iron rhodium zinc germanide (FeRh4Zn2Ge) (space group P4/mmm, No. 123); r2SCAN; nearest neighbours (Rh–Ge) 2.57 Å; nearest neighbours (Rh–Zn) 2.57 Å; nearest neighbours (Fe–Rh) 2.60 Å
G-phase Mg6Ni16Ge7; r2SCAN; nearest neighbours (Ni–Ge) 2.33 Å; nearest neighbours (Mg–Ni) 2.77 Å
TiSeS (space group P2/m, No. 10); r²SCAN+rVV10; nearest neighbours (Ti–S) 2.42 Å; nearest neighbours (Ti–Se) 2.54 Å
Ca2ZnSbN (space group P4/mmm, No. 123); r2SCAN; nearest neighbours (Zn–N) 2.01 Å; nearest neighbours (Ca–N) 2.50 Å; nearest neighbours (Ca–Sb) 3.20 Å
Au8In2Sn intermetallic (space group Immm, No. 71); r2SCAN; nearest neighbours (Au–In) 2.81 Å; nearest neighbours (Au–Au) 2.84 Å; nearest neighbours (Au–Sn) 2.91 Å
Ba2CaAu3Bi4 intermetallic (space group P-4m2, No. 115); r²SCAN+rVV10; nearest neighbours (Au–Bi) 2.79 Å; nearest neighbours (Ca–Bi) 3.06 Å; nearest neighbours (Ba–Au) 3.73 Å
SrAu6Zn intermetallic (space group P4/mmm, No. 123); r2SCAN; nearest neighbours (Au–Zn) 2.62 Å; nearest neighbours (Au–Au) 2.68 Å; nearest neighbours (Sr–Au) 3.19 Å
Zr7PS12 (space group R-3, No. 148); r2SCAN; nearest neighbours (Zr–S) 2.49 Å; nearest neighbours (Zr–P) 2.70 Å
TlFeMo2O8 (space group P-3m1); r²SCAN+U; nearest neighbours (Mo–O) 1.72 Å; nearest neighbours (Fe–O) 1.99 Å; nearest neighbours (Tl–O) 2.96 Å
francium rubidium scandium iodide (Fr2RbScI6) (space group Fm-3m, No. 225); r²SCAN+rVV10; nearest neighbours (Sc–I) 2.87 Å; nearest neighbours (Rb–I) 3.38 Å; nearest neighbours (Fr–I) 4.42 Å
CrPd9Al2 intermetallic (space group P4/mmm, No. 123); r2SCAN; nearest neighbours (Pd–Al) 2.72 Å; nearest neighbours (Pd–Pd) 2.72 Å; nearest neighbours (Cr–Pd) 2.75 Å
Am3TaO6Cl3 (space group P63/m, No. 176); r2SCAN; nearest neighbours (Ta–O) 1.99 Å; nearest neighbours (Am–O) 2.34 Å; nearest neighbours (Am–Cl) 2.95 Å